Computed values

unpassivated silicon (100) in the p(2×2) tilted-dimer structure, P atom (bonded to 3 Cl, and to Si of the surface) of intact adsorbed PCl3, coverage = 0.85/nm2 | r2SCAN ΔSCF on r2SCAN+rVV10 geometries (remark: not checked against measurements; at best metastable, as a reacted form is lower; less sure, as electrons probably drifted into a level that the hole pulls down) | phosphorus 2p3/2 core-electron binding energy shift (ΔCEBE) from P bonded to 3 Cl in gaseous PCl3: -1.73 eV | screening contribution to the P 2p3/2 binding energy shift with respect to P bound to 3 Cl atoms in gaseous PCl3: -3.14 eV
Ru(0001) with a quarter monolayer of atomic oxygen adsorbed at hcp hollows in a (2×2) arrangement, P atom (in PH2; bonded to 2 H, and to 3 Ru of the surface) of reacted PH3 (split into PH2 (on Ru) and H (on Ru)), coverage = 0.99/nm2 | PBEsol ΔSCF on r2SCAN+rVV10 geometries (remark: not checked against measurements; other products may be lower) | EB(P 2p3/2) + Φ(adsorbate-free surface) − EB(P 2p3/2 of P bonded to 3 H in gas-phase PH3): -2.17 eV